| compound | space group | system | theory | result |
|---|---|---|---|---|
| Zr3Sc2N4 | P-3m1, trigonal | - | DFT (r2SCAN) | formation enthalpy -1.86 eV per atom |
| ZrMn4Ga4Al4 | I4/mmm | (111) surface | DFT (r2SCAN) | surface formation energy 1.52 J m⁻² |
| anti-Ruddlesden–Popper Ca4As2O | I4/mmm, tetragonal | - | r²SCANh | net magnetization 0.00 Bohr magnetons per atom |
| Zn2Ge2AsP3 | C2, monoclinic | (30-1) slab | DFT (r2SCAN) | surface formation energy 0.87 J m⁻² |